Calculated properties

PBEsol predicts that Al_4 supported on β-Si3N4 (10-10) with 4.5 NH2 per nm² and 4.5 NH per nm² (minimum-energy configuration found, non-reacted with the surface) (remark: the same calculation in r2SCAN+rVV10 missed its lab check; may include a change of the surface itself) has a cluster binding energy per atom vs. separated adatoms on the surface (positive = bound) of 1.20 eV, an energy per metal atom referenced to the bulk phase of the metal of 1.33 eV, an average binding energy per atom of the supported cluster, free-atom reference (positive = bound) of 2.48 eV and a fragmentation energy, N → 2 + 2 atoms, both fragments adsorbed of 2.71 eV.